When the (100) surface of ScMnCo4Al2 in P4/mmm is calculated with DFT-PBEsol, the surface energy is 2.41 J/m2.
We ran hybrid DFT (HSE06) on the magnesium hafnium nitride Mg4HfN4 in Cmcm, orthorhombic and found that its computed least direct gap is 2.92 eV.
We ran DFT (r2SCAN) on the cobalt osmium germanide Co2OsGe4 in I4_122, tetragonal and found that its formation energy is -0.02 eV/atom.
When AlCNSi in Pmn2_1, orthorhombic is calculated with DD-r²SCANH, the excess of the least direct gap over the band gap by DD-r2SCANH is 0.78 eV.
We ran rev-vdW-DF2 on BrGe2ISi2 in P2/m, monoclinic and found that its net magnetic moment is 0.00 μB/atom.
When the calcium scandium sulfide Ca2Sc6S9 in P-31m, trigonal is calculated with r²SCAN+rVV10, the bulk modulus is 80 GPa.
We ran r²SCAN+rVV10 on B4N4Rb in P-6m2, hexagonal and found that its volume is 18.0 Å³/atom.
When a (100)-oriented surface of AsCuSeTe in P2_1/c, monoclinic is calculated with DFT (r2SCAN), the surface energy is 0.04 J/m2.